Mg2Zn3O5(100) [C2/m], 3.4 Å thick layer | DFT (PBE) | nearest-neighbor distance averaged over all atoms 1.998 angstrom | z_max − z_min of the slab's atomic positions 2.963 angstrom | min. internuclear distance 1.950 angstrom
Cs4RhCuC4(11-20) [P-3m1], 11.2 Å thick layer | DFT (PBEsol) | nearest-neighbor distance averaged over all atoms 2.122 angstrom | z_max − z_min of the slab's atomic positions 8.822 angstrom | min. internuclear distance 1.277 angstrom
Fe2Co(100) [Fmmm], 7.0 Å thick layer | DFT (PBEsol) | nearest-neighbor distance averaged over all atoms 2.357 angstrom | z_max − z_min of the slab's atomic positions 5.527 angstrom | min. internuclear distance 2.333 angstrom
SnHfO3 [R-3], sheet, 1 layer | r2SCAN+rVV10 | nearest-neighbor distance averaged over all atoms 2.088 angstrom | distance between the outermost atomic planes 4.418 angstrom | cell length a 5.357 angstrom
VFeSb(110) [F-43m], 8.2 Å thick layer | DFT (PBE) (remark: doubtful) | nearest-neighbor distance averaged over all atoms 2.406 angstrom | z_max − z_min of the slab's atomic positions 6.667 angstrom | min. internuclear distance 2.318 angstrom
PdNiGe2(010) [P2_1/m], 3.5 Å thick layer | DFT (PBEsol) | nearest-neighbor distance averaged over all atoms 2.344 angstrom | z_max − z_min of the slab's atomic positions 2.936 angstrom | min. internuclear distance 2.290 angstrom
TiO2(010) [Pnma], 3.7 Å thick layer | DFT (PBEsol) | nearest-neighbor distance averaged over all atoms 1.806 angstrom | z_max − z_min of the slab's atomic positions 2.329 angstrom | min. internuclear distance 1.801 angstrom
Zr2GaSb(010) [Amm2], 3.9 Å thick layer | DFT (PBEsol) | nearest-neighbor distance averaged over all atoms 2.746 angstrom | z_max − z_min of the slab's atomic positions 2.962 angstrom | min. internuclear distance 2.655 angstrom